| Compound | Case | Theory | Remark | ⁷¹Ga NMR quadrupolar coupling parameter C_Q [MHz] |
|---|---|---|---|---|
| a-InGaZnO₄ (cooling rate 3 K/ps) | Ga atom (bonded to 5 O; 3.39 Å from the defect) at an O vacancy (charge 0; the missing O was bonded to 1 Ga and 2 Zn; nearest metals Ga at 1.4 Å, Zn at 1.8 Å, Zn at 1.9 Å, Ga at 2.9 Å and Ga at 3.0 Å) | LAK on r2SCAN geometries | such values missed their lab check; a learned potential made the glass | -5.9 |
| amorphous Ga₂O₃ | Ga atom (bonded to 5 O; to 4 O without the defect; 3.83 Å from the defect) at an O vacancy holding one H (charge -1; as H on metal; the missing O was bonded to 4 Ga; nearest metals Ga at 1.9 Å, Ga at 2.1 Å, Ga at 2.2 Å, Ga at 2.3 Å and Ga at 3.2 Å) | LAK on r2SCAN geometries | such values missed their lab check; a learned potential made the glass; metals trap two of the electrons, and in HSE06 such forms are almost never as stable as charge +1 | -10.4 |